{"formula": "Ba2TiPbO6", "sg": "P4/mmm", "xc": "AM05", "electron effective mass m* [m0]": 0.29}
{"formula": "ordered Mg0.6Cd0.2Hg0.2S0.2Se0.8", "sg": "Pm", "case": "biaxial ε∥ = -1.2%, (001) plane", "xc": "PBEsol", "electron effective mass m* [m0]": 0.11}
{"formula": "barium zirconium tin oxide Ba2ZrSnO6", "sg": "Fm-3m", "case": "+1.5% strain along [111], no Poisson relaxation", "xc": "PBE", "electron effective mass m* [m0]": 0.45}
{"formula": "yttrium tantalate (YTaO4)", "sg": "I-4m2", "xc": "r2SCAN", "remark": "doubtful", "electron effective mass m* [m0]": 0.52}
{"formula": "hafnium silicate (HfSiO4)", "sg": "F-43m", "xc": "RPBE", "electron effective mass m* [m0]": 0.51}
{"formula": "Pb7S6Se", "sg": "R3m", "xc": "MS2", "electron effective mass m* [m0]": 0.52}
{"formula": "barium calcium tin oxide Ba2CaSn3O9", "sg": "P-3m1", "xc": "PBEsol", "electron effective mass m* [m0]": 0.18}
{"formula": "ordered Rb0.5Li0.5TaO3", "sg": "R3m", "xc": "PBE", "electron effective mass m* [m0]": 0.70}